compound & space group & case & theory & result \\
\hline
monoclinic Hf$_{3}$Fe$_{8}$Sn & Cm & - & DFT-r2SCAN & density of states within about 0.4 eV of the Fermi energy 0.540 states/eV per atom; spin polarisation of the electronic states near the Fermi level -9.48 %; maximum local spin moment 2.318 μB \\
AgPb2ClBr4 & C2/m & Sn substituting for Pb, 1 in 6 & DFT-HSE06 & theoretical maximum bandgap in the neighbourhood of the Fermi energy 3.103 eV; theoretical energy gap between occupied and unoccupied states 3.103 eV \\